First-principles data

Task: estimate the r2SCAN result for intermetallic YNiPd in Imma.
Answer: real relative permittivity (n² − k²) at 633 nm -8.1 and imaginary part of the relative permittivity at 633 nm 29

Q: What does r2SCAN give for the 193Ir Mössbauer resonance in intermetallic Ta₅Ir₄Au in P4/mmm?
A: The mean IS (vs. metallic Ir) is 0.91 mm/s.

Q: What does r2SCAN give for intermetallic NiRh₃Pt₄ in C2/m?
A: The magnetization is 0.29 T and the spin polarization at the Fermi level is -7 %.

Q: What does r2SCAN give for La3Al2Ge4 in C2/m?
A: The interband part of Im ε(ω) at a photon energy of 0.5 eV is 75, the interband part of Im ε(ω) at a photon energy of 0.75 eV is 54, the interband part of Im ε(ω) at a photon energy of 1 eV is 41, the interband part of Im ε(ω) at a photon energy of 1.25 eV is 31, the interband part of Im ε(ω) at a photon energy of 1.5 eV is 27 and the interband part of Im ε(ω) at a photon energy of 2 eV is 13.

Q: What does r2SCAN give for the scandium zirconium germanide ScZrGe₂ in P2/c?
A: The unscreened Drude plasma frequency ħω_p is 2.16 eV, the lowest principal unscreened plasma frequency is 2.06 eV, the position of the lowest plasmon resonance is 16.98 eV, the solar absorptivity of the opaque material is 48 %, the luminous transmittance T_lum for a 10 nm thin film is 26 % and the hyperbolic window width is 0.00 eV.

Q: What does r2SCAN give for intermetallic Ti₂Nb₂In in C2/m?
A: The density of states at the Fermi energy is 0.82 per eV per atom.

Q: What does r2SCAN give for the strontium thulium niobium oxide Sr₂TmNbO₆ in Imm2?
A: The average volume per atom is 14.2 Å³/atom.

Task: estimate the r²SCAN+rVV10 result for the lanthanum palladium antimonide LaPdSb in P6₃/mmc.
Answer: real relative permittivity (n² − k²) at 633 nm 2.3 and imaginary part of the relative permittivity at 633 nm 19

Q: What does r2SCAN give for the potassium platinum protactinium sulfide KPtPaS₃ in Cmcm?
A: The electron effective mass is 10.00 m₀.

Task: estimate the r2SCAN result for EuCoOS in P6₃mc.
Answer: O quadrupolar coupling constant CQ (absolute value) 2.04 MHz, maximum oxygen nuclear quadrupole resonance (NQR) frequency 0.612 MHz, main component Vzz of the EFG tensor at S -2.12 ×10²¹ V/m², electric field gradient asymmetry η at the sulfur nucleus 0.00, S quadrupolar coupling constant CQ (absolute value) 3.56 MHz and maximum sulfur nuclear quadrupole resonance (NQR) frequency 1.78 MHz

Q: What does r2SCAN give for the hafnium zirconium tantalum nitride Hf₃Zr₄TaN₈ in R-3m?
A: The main component Vzz of the EFG tensor at Hf is -1.96 ×10²¹ V/m², the electric field gradient asymmetry η at the hafnium nucleus is 0.66, the Hf quadrupolar coupling constant CQ (absolute value) is 159 MHz, the maximum hafnium nuclear quadrupole resonance (NQR) frequency is 32.6 MHz, the main component Vzz of the EFG tensor at Ta is 0.98 ×10²¹ V/m² and the electric field gradient asymmetry η at the tantalum nucleus is 0.00.

Q: What does r2SCAN give for the 119Sn Mössbauer spectrum of Ca3Fe2Sn7 in Cmmm?
A: The mean isomer shift δ with respect to CaSnO₃ or SnO₂ is 2.16 mm/s.

Q: What does r2SCAN give for intermetallic MnFe₅Ni₆ in Cmmm?
A: The average volume per atom is 11.4 Å³/atom.

Task: estimate the r2SCAN result for SrAg2GaS4 in I-42m.
Answer: S quadrupolar coupling constant CQ (absolute value) 17.7 MHz and maximum sulfur nuclear quadrupole resonance (NQR) frequency 8.87 MHz

Q: What does r2SCAN give for BaB₄O₇ in Pmn2₁?
A: The electron effective mass is 2.00 m₀.

Task: estimate the r2SCAN result for intermetallic YPd₅Ga₂ in Immm.
Answer: formation energy from the elements -0.71 eV per atom